Calculated properties

crystal  symmetry  system  method  E_vac − E_CBM [eV]  measured
LaCN2F(100) surface  No. 63  7.7 Å film  optPBE-vdW  2.2  -
cubic CsK2Sb(110) surface  -  6.0 Å film  SCAN+rVV10  1.7  CsK2Sb (cubic, Fm-3m): electron affinity = 1.1 eV (p-type photocathode)